Computed values

Task: estimate the PBEsol on rescaled r2SCAN geometries result for a free-standing 0.67 nm thick (101) film of Os2Al3 (I4/mmm) (11 atomic layers, both faces Al-terminated and cut 0.59 Å above the next Al layer) (remark: not checked against measurements).
Answer: energy ΔE above the bulk crystal at T = 0 K with Al metal as the reservoir for atoms in excess of stoichiometry 0.481 eV/atom and surface energy per nominal area at 0 K (excess atoms referenced to Al metal) 1.89 J m⁻²

Q: What does RPBE on rescaled r2SCAN geometries give for a free-standing 0.42 nm thick (110) film of OsSi (Pm-3m) (2 atomic layers) (remark: not checked against measurements)?
A: The energy ΔE above the bulk crystalline phase (T = 0 K) is 0.715 eV/atom and the surface excess energy based on nominal area at 0 K is 1.84 J m⁻².

Task: estimate the RPBE on rescaled r2SCAN geometries result for a free-standing [101̄0] nanowire (d = 0.75 nm) of Pt₂Al₃ (P3̄m1) (wire stoichiometry Al₁₂Pt₈, 20 atoms in the 1D unit cell) (remark: not checked against measurements; partly reconstructed from the ideal cut; a lower structure may have been missed).
Answer: energy ΔE above the bulk crystalline phase (T = 0 K) 0.815 eV/atom and surface excess energy based on nominal area at 0 K 1.49 J m⁻²

Task: estimate the PBEsol on rescaled r2SCAN geometries result for a free-standing 1.09 nm diameter [0001] nanowire of Cu2Al3 (P-3m1) (32 atoms per repeat, as Al19Cu13) (remark: not checked against measurements).
Answer: energy ΔE above the bulk crystal at T = 0 K with Cu metal as the reservoir for atoms in excess of stoichiometry 0.442 eV/atom and surface energy per nominal area at 0 K (excess atoms referenced to Cu metal) 1.33 J m⁻²

Task: estimate the RPBE on rescaled r2SCAN geometries result for a free-standing (101̄0) slab, 0.76 nm thick, of Ni₂Al₃ (P3̄m1) (7 atomic planes, top and bottom surfaces terminated by aluminum) (remark: not checked against measurements).
Answer: energy ΔE above the bulk crystal at T = 0 K with Al metal as the reservoir for atoms in excess of stoichiometry 0.310 eV/atom and surface energy per nominal area at 0 K (excess atoms referenced to Al metal) 1.36 J m⁻²

Q: What does PBEsol on rescaled r2SCAN geometries give for a free-standing 1.58 nm thick (010) film of TiSi2 (Cmcm) (11 atomic layers, both faces Si-terminated and cut 1.99 Å above the next Ti layer) (remark: not checked against measurements)?
A: The energy per atom relative to the bulk crystal at 0 K (excess atoms referenced to diamond-structure Si) is 0.191 eV/atom and the surface energy per nominal area at 0 K (excess atoms referenced to diamond-cubic Si) is 1.72 J m⁻².

Q: What does RPBE on rescaled r2SCAN geometries give for a free-standing 2.88 nm thick (001) film of Al3Hf (I4/mmm) (D022 structure, 13 atomic layers, both faces Al-terminated) (remark: not checked against measurements)?
A: The energy ΔE above the bulk crystal at T = 0 K with Al metal as the reservoir for atoms in excess of stoichiometry is 0.088 eV/atom and the surface energy per nominal area at 0 K (excess atoms referenced to Al metal) is 1.17 J m⁻².

Q: What does r2SCAN meta-GGA give for a free-standing (011̄1) slab, 1.17 nm thick, of ditantalum nitride (Ta₂N) (P3̄m1) (15 atomic layers thick, Ta surface and N subsurface layers on each side, 0.18 Å apart before relaxation) (remark: not checked against measurements)?
A: The energy ΔE above the bulk crystalline phase (T = 0 K) is 0.279 eV/atom and the surface excess energy based on nominal area at 0 K is 1.95 J m⁻².

Q: What does r2SCAN meta-GGA give for a free-standing [110] nanowire (d = 1.36 nm) of ScAl (Pm3̄m) (wire stoichiometry Al₁₈Sc₁₈, 36 atoms in the 1D unit cell) (remark: not checked against measurements; magnetic here, unlike the bulk, perhaps spuriously)?
A: The energy ΔE above the bulk crystalline phase (T = 0 K) is 0.566 eV/atom and the surface excess energy based on nominal area at 0 K is 1.60 J m⁻².